Computed values

Calculations on the gas-phase dissociative electron attachment e⁻ + TeCl(OMe) → Te(OMe) + Cl⁻ with PBE0-D3(BJ)//ωB97X-D3(BJ) (remark: not checked against measurements) yield a thermodynamic threshold (T = 0 K) of -0.76 eV. Calculations on H⁻ production by DEA to gas-phase ZrHCl3 with ZrCl3 as the neutral fragment with B2GP-PLYP-D3(BJ)//ωB97X-D3(BJ) (remark: not checked against measurements) yield a thermodynamic threshold (T = 0 K) of 2.35 eV. With r²SCAN-D4//ωB97X-D3(BJ), we obtain for the gas-phase dissociative ionization e⁻ + GeH2Et2 → GeHEt2⁺ + H + 2 e⁻ (remark: not checked against measurements) a thermodynamic threshold (T = 0 K) of 10.12 eV. Calculations on the gas-phase dissociative ionization e⁻ + IrF2(OH) → IrF(OH) + F⁺ + 2 e⁻ with CCSD(T)//ωB97X-D3(BJ) (remark: not checked against measurements) yield a thermodynamic threshold (T = 0 K) of 20.71 eV. Calculations on dissociative electron attachment to gas-phase SnHF2 yielding SnF2⁻ + H with ωB97M-V//ωB97X-D3(BJ) (remark: not checked against measurements) yield a thermodynamic threshold (T = 0 K) of -0.26 eV. With ωB97M-V//ωB97X-D3(BJ), we obtain for dissociative electron attachment to gas-phase MoCl5(NH2) yielding MoCl4(NH2)⁻ + Cl (remark: not checked against measurements; far from the other functionals) a thermodynamic threshold (T = 0 K) of -3.06 eV. Calculations on the gas-phase electron-impact dissociative ionization SF3Br + e⁻ → F⁺ + SF2Br + 2e⁻ with CCSD(T)//ωB97X-D3(BJ) (remark: not checked against measurements) yield a thermodynamic threshold (T = 0 K) of 21.05 eV. Calculations on the gas-phase dissociative ionization e⁻ + AlCl → Al⁺ + Cl + 2 e⁻ with r²SCAN-D4//ωB97X-D3(BJ) (remark: not checked against measurements) yield a thermodynamic threshold (T = 0 K) of 11.31 eV. Calculations on the gas-phase ion-pair formation e⁻ + MoCp2(NH2)2 → MoCp(NH2)2⁺ + Cp⁻ + e⁻ with PBE0-D3(BJ)//ωB97X-D3(BJ) (remark: not checked against measurements; a ground state's spin is unsure) yield a thermodynamic threshold (T = 0 K) of 6.40 eV. With PBE0-D3(BJ)//ωB97X-D3(BJ), we obtain for the gas-phase dissociative electron attachment e⁻ + HONO → NO2⁻ + H (parent molecule: nitrous acid) (remark: not checked against measurements) a thermodynamic threshold (T = 0 K) of 1.01 eV. With ωB97M-V//ωB97X-D3(BJ), we obtain for the electron-induced heterolytic cleavage SnHI2 → SnHI⁺ + I⁻ in the gas phase (remark: not checked against measurements) a thermodynamic threshold (T = 0 K) of 7.06 eV. With r²SCAN-D4//ωB97X-D3(BJ), we obtain for dissociative electron attachment to gas-phase WSF yielding WF⁻ + S (remark: not checked against measurements) a thermodynamic threshold (T = 0 K) of 4.81 eV. With PBE0-D3(BJ)//ωB97X-D3(BJ), we obtain for the gas-phase dissociative ionization e⁻ + PbOF → PbO⁺ + F + 2 e⁻ (remark: not checked against measurements) a thermodynamic threshold (T = 0 K) of 11.86 eV. Calculations on the gas-phase electron–GeHI collision process yielding the GeI⁺ fragment ion, a neutral H atom and 2 free electrons with ωB97M-V//ωB97X-D3(BJ) (remark: not checked against measurements) yield a thermodynamic threshold (T = 0 K) of 9.93 eV. Calculations on the gas-phase dissociative electron attachment e⁻ + SnEtCl → SnEt + Cl⁻ with ωB97M-V//ωB97X-D3(BJ) (remark: not checked against measurements) yield a thermodynamic threshold (T = 0 K) of 0.41 eV. Calculations on F⁻ production by DEA to gas-phase RuFCl3 with RuCl3 as the neutral fragment with r²SCAN-D4//ωB97X-D3(BJ) (remark: not checked against measurements; a ground state's spin is unsure) yield a thermodynamic threshold (T = 0 K) of 0.08 eV. Calculations on the gas-phase ion-pair formation e⁻ + nBuOH → nBu⁺ (rearranged) + OH⁻ + e⁻ (parent molecule: 1-butanol) with PBE0-D3(BJ)//ωB97X-D3(BJ) (remark: not checked against measurements) yield a thermodynamic threshold (T = 0 K) of 9.31 eV. Calculations on the gas-phase ion-pair formation e⁻ + TaI3 → TaI2⁺ + I⁻ + e⁻ with PBE0-D3(BJ)//ωB97X-D3(BJ) (remark: not checked against measurements; a ground state's spin is unsure) yield a thermodynamic threshold (T = 0 K) of 7.76 eV. Calculations on the gas-phase dissociative electron attachment e⁻ + InMe(CF3) → InMe + CF3⁻ with ωB97M-V//ωB97X-D3(BJ) (remark: not checked against measurements) yield a thermodynamic threshold (T = 0 K) of -0.58 eV. Calculations on the gas-phase ion-pair formation e⁻ + OSiMe3 → SiMe3⁺ + O⁻ + e⁻ (parent molecule: trimethylsiloxyl radical) with r²SCAN-D4//ωB97X-D3(BJ) (remark: not checked against measurements) yield a thermodynamic threshold (T = 0 K) of 9.81 eV. With ωB97M-V//ωB97X-D3(BJ), we obtain for the gas-phase electron–C2H5I collision process yielding the CH3CHI⁺ fragment ion, a neutral H atom and 2 free electrons (parent molecule: iodoethane) a thermodynamic threshold (T = 0 K) of 11.78 eV. Calculations on the gas-phase dissociative electron attachment e⁻ + SiCl3(OSiMe3) → SiCl2(OSiMe3) + Cl⁻ with PBE0-D3(BJ)//ωB97X-D3(BJ) (remark: not checked against measurements) yield a thermodynamic threshold (T = 0 K) of 1.19 eV. With ωB97M-V//ωB97X-D3(BJ), we obtain for the gas-phase DEA channel ScI2(OH) + e⁻ → ScI2⁻ + OH (remark: not checked against measurements; unsure, as CCSD(T) disagrees; spin-contaminated) a thermodynamic threshold (T = 0 K) of 3.60 eV. With B2GP-PLYP-D3(BJ)//ωB97X-D3(BJ), we obtain for Cl⁻ production by DEA to gas-phase GaCl2(OSiH3) with GaCl(OSiH3) as the neutral fragment (remark: not checked against measurements) a thermodynamic threshold (T = 0 K) of 0.64 eV.